Simulation summary

At the PET-OMat-S (machine-learned potential) level, KNaPdS2 (space group Cmc21, no. 36) shows a K0 of 34 GPa. At the r2SCAN+SOC level, a neutral Si vacancy (site 3 of 7) in Ge3Si13 (space group P1) (32-atom cell, Si-rich) (remark: doubtful: it includes the strain energy of another functional's geometry) shows an E_f of 3.74 eV. According to MACE-MPA-0 (machine-learned potential), KCdBiCl6 (space group P312) has a G_VRH of 5.27 GPa, a modulus of elasticity (Hill average) of 13.75 GPa, a single-crystal elastic constant C11 of 28.35 GPa, a single-crystal elastic constant C12 of 14.80 GPa, a single-crystal elastic constant C13 of 7.74 GPa and a single-crystal elastic constant C33 of 9.71 GPa. At the HSE level, CaIn2Ir4Sn4 (space group I-42m, no. 121) (remark: doubtful: the gap is so narrow that the bands may be crossed or inverted) shows a computed bandgap energy of 0.11 eV. According to r²SCAN, the (001) surface plane of Co8Al (space group I4/mmm, no. 139) (7.0 Å film) has an E_surf of 2.37 J/m^2. At the GGA-PBEsol level, a (110) thin film of MnRhTe (about 11 Å thick (on the ordered crystal's own axes), with Ni for the outermost Mn) shows a mean nearest-neighbor separation of 2.524 Å and an out-of-plane distance between the outermost atoms of 8.716 Å. According to GGA-PBEsol, a Cs-on-Rb substitution (CsRb) in RbH3O2 (space group Cmc21, no. 36) (1 in 6) has a substitutional energy of 0.05 eV. According to LDA, Ti2Cr2C3N (space group R-3m, no. 166) has a near-Fermi-level density of states (DOS, window half-width ≈ 0.4 eV) of 0.547 states/eV per atom.